DFT results

[DFT-PBEsol] Zr2AuAg [Pmm2], cell parameters taken from Zr2AuZn: phonon-limited resistivity at 300 K = 38 μΩ cm
[GFN1-xTB (tight binding)] SnSi3 [Cm]: volume = 24 Å³/atom
[vdW-DF-cx] GaIBr [C2/m]: hole mass (harmonic mean over directions) = 0.820 m_e, shear modulus (Hill average) = 6.34 GPa, Young's modulus (Hill average) = 16.00 GPa, highest zone-centre vibration of the computed cell = 287.1 cm⁻¹, Poisson's ratio (Hill average) = 0.263
[HISS] Cd2Mg3S2Te3 [R3m], (0001) biaxial strain, ε = +2%: computed smallest direct gap = 1.904 eV, energy relative to the unstrained cell = 5.924 meV/atom, mean in-plane stress, positive in tension = 1.566 GPa
[hybrid DFT (HSE06)] NiAs-type BaO [P63/mmc]: computed band gap = 3.8 eV; vs experiment: BaO (Fm-3m): band gap = 3.9 eV
[hybrid DFT (HSE06)] YScIn2N4 [I4/mmm], external pressure of 4 GPa: volume = 13 Å³/atom
[DFT (r2SCAN)] ZnHg3S4 [R3m]: lowest optical phonon at the zone centre (negative if imaginary) = 17.95 cm⁻¹
[DFT (LDA)] ScIn2AlN4 [Cmmm]: computed band gap = 1.2 eV